With rev-vdW-DF2//r2SCAN+rVV10, we obtain for the ligand transfer F* + SiCl3(CH3) → Cl* + SiFCl2(CH3), which hands Cl to a top Si atom (originally bonded to 3 O and 1 F) on α-cristobalite SiO2(101) with 4.9 F per nm² (1.63 nm² cell) (remark: r2SCAN+rVV10 missed its lab check on barriers) an activation energy Ea, referenced to the adsorbed state of 1.97 eV, a saddle-point energy relative to the separated reactants of 1.66 eV, an Ea,rev (from the adsorbed products) of 1.88 eV and an overall activation energy with desorption included, taken as the largest climb from any state to a later one of 1.97 eV.